DFT (r2SCAN) predicts that Cu3VSeS3 (space group R3m) (+0.75% biaxial strain in the (0001) plane) has a lattice constant a of 7.808 Å, a lattice constant c of 9.163 Å, a density of 4.292 g/cm³, a mean distance to the nearest neighbour of 2.247 Å, a shortest distance from Cu to its first shell of neighbours of 2.272 Å and a longest distance from Cu to its first shell of neighbours of 2.742 Å.